DFT results

- Ru4NiAu (space group P4/mmm): GAM (remark: doubtful) net spin moment 0.16 Bohr magnetons per atom
- Ba$_{2}$TaSnO$_{6}$ (space group P4/mmm, tetragonal), at 8 GPa: DFT (PBEsol) (remark: without LO-TO splitting) highest Γ-point phonon frequency 652 cm-1
- selenium(IV) oxide (space group Ama2, orthorhombic): DFT (PBEsol) (remark: without LO-TO splitting) highest Γ-point phonon frequency 889 cm-1
- VGeP (space group I4mm, tetragonal): HSE06 hybrid DFT c$_{33}$ 252.1 GPa, c$_{44}$ 168.8 GPa, polycrystalline Poisson's ratio ν (Hill average) 0.142, polycrystalline longitudinal sound velocity 7.386 km/s, transverse elastic wave velocity in the polycrystal 4.769 km/s, elastic-constant Debye temperature T$_{D}$ 661.4 K